Simulation summary

The etch step *Ti + *OH + HBr(g) → *Ti-Br + H2O(g) (HBr turning OH into H2O, with its Br going to Ti; once the site has reacted with 1 HBr) on clean TiO<sub>2</sub>-terminated (001) surface of tetragonal SrTiO<sub>3</sub> (1.21 nm² cell) was studied in r2SCAN+rVV10 (remark: the reference surface relaxed to a lower form), where its r(Ti-Br) at the TS, bond formed equals 2.83 Å, its r(O-H) at the TS, bond formed equals 1.77 Å, its r(Br-H) at the TS, bond broken equals 1.47 Å, its O-Sr distance at the transition state, a bond that the reaction breaks, shorter of two equals 3.07 Å, its O-Sr interatomic distance at the saddle point, longer of two bonds the reaction breaks equals 3.28 Å and its O-Ti distance at the transition state, a bond that the reaction breaks, shorter of two equals 2.11 Å.